| Formula | System | Functional | Ta-Br distance (breaking bond) [Å] | Breaking-bond Ta-Br MBO | H-Si distance (breaking bond) [Å] | Breaking-bond H-Si MBO | Length of the forming Ta–Si bond [Å] | Mayer's bond order for the nascent tantalum-silicon bond |
|---|---|---|---|---|---|---|---|---|
| gas-phase silyl-transfer TS leading from the reactants TaBr₅ and SiH₄ to the products Ta(SiH₃)Br₄ and HBr | singlet-state reaction | ωB97X-D3(BJ) | 3.07 | 0.35 | 2.12 | 0.06 | 2.67 | 0.91 |